DFT results

| Formula | Symmetry | System | Theory | Remark | Electronic density of states near the Fermi level (within about 0.4 eV) [states/eV per atom] |
|---|---|---|---|---|---|
| Mo2CoNiSi8 | P2/m | at a pressure of 4 GPa | DFT-PBE | - | 0.330 |
| In2SbBi | P4mm | +0.75% equibiaxial strain in (001) | PBE+D3(BJ) | doubtful | 0.305 |
| NbMoS4 | P-3m1 | - | r2SCAN+rVV10 | doubtful: the average over energy may be far from the value at the Fermi level itself, and can even change the other way | 0.339 |
| 312 MAX phase Ti3C2Sn | - | - | rSCAN | - | 0.326 |